{"compound": "Ba2ReH7", "space_group": "No. 42", "method": "r²SCAN shifted to the HSE06 gap", "static refractive index n(0)": 2.08, "high-frequency dielectric constant": 4.31, "real part of the complex refractive index at 589 nm": 2.19, "static electronic birefringence": 0.049, "Δn(589 nm)": 0.097, "direct-transition absorption onset at α = 1 × 10⁴ cm⁻¹ [eV]": 2.62}
{"compound": "TlNpSe2Cl", "space_group": "No. 11", "system": "recoil-free γ-ray resonance absorption by neptunium-237", "method": "r²SCAN+rVV10", "Np isomer shift relative to NpAl2 [mm/s]": -1}